Ag2SiSe3 (space group Cmc21)
functional: r2SCAN meta-GGA
incompressibility: 48 GPa

cesium yttrium selenide CsYSe2 (space group R-3m)
functional: r2SCAN meta-GGA
ΔE_f: -2.03 eV atom⁻¹

Sn2As2Te5 (space group P-3m1), (0001) surface plane
functional: HSE06, as a correction to r2SCAN+rVV10
ionisation energy (IE) of the most stable crystal face calculated with HSE06: 4.62 eV
EA (HSE06): 4.33 eV

intermetallic Ca6Ag2Al (space group Immm)
functional: r2SCAN meta-GGA
incompressibility: 27 GPa

MgCo2(PO4)2 (space group P21/c)
functional: r2SCAN meta-GGA
V/N: 12.2 A^3/atom

lead magnesium beryllium telluride PbMg8Be7Te16 (space group I-4), (101) surface plane
functional: r2SCAN meta-GGA
remark: may be polar
specific surface energy: 0.47 J/m²

CdAs2 (space group I4122), (100) surface
functional: band alignment in G0W0 (on r2SCAN's bands)
G0W0 ionization potential: 5.91 eV
EA (G0W0): 4.97 eV

bismuth magnesium tin oxide Bi2MgSnO6 (space group R3), neutral missing Mg atom, Mg-rich
functional: r2SCAN meta-GGA
formation enthalpy: 7.66 eV

Sc4SeS4 (space group I4/m), wavelength: 633, thickness: 10
functional: r2SCAN meta-GGA
plasma energy (minimum over polarisation directions): 2.89 eV
second-highest principal plasma energy divided by the highest: 0.62
transparency bandwidth above the lowest plasmon energy: 0.08 eV
reflectance at 633 nm: 7 %
localised surface plasmon Q factor (−ε_1/ε_2) for 633 nm light: 0.00
L*: 43

intermetallic Pb5Bi3 (space group Amm2), (010) surface plane
functional: r2SCAN+rVV10
specific surface energy: 0.46 J/m²

scandium molybdenum oxide Sc2MoO6 (space group P321)
functional: r2SCAN+rVV10
conduction-band effective mass: 1.98 m_0

nickel iridium phosphide NiIrP (space group F-43m)
functional: r2SCAN meta-GGA
ΔE_f: -0.52 eV atom⁻¹

CrVO4-type vanadium(III) orthophosphate, (011) surface plane
functional: r2SCAN+U
specific surface energy: 1.09 J/m²

Lu2ZrO5 (space group Cmcm)
functional: r2SCAN meta-GGA
surface oxygen vacancy formation energy: 6.63 eV

olivine lithium magnesium orthophosphate
functional: HSE06 hybrid DFT
calculated minimum direct energy gap: 7.60 eV

B19 MoRh (space group Pmma)
functional: r2SCAN meta-GGA
transport spin polarization (negative if minority spins dominate): 0.00 %
minimum plasma energy ħω_p over all directions: 6.55 eV
maximum plasma frequency over all directions: 7.68 eV
resistivity–mean free path product: 6.4 10⁻¹⁶ Ω m²
ρλ figure of merit along the optimum axis: 5.2 10⁻¹⁶ Ω m²
resistivity–mean free path product along the least favorable axis: 7.4 10⁻¹⁶ Ω m²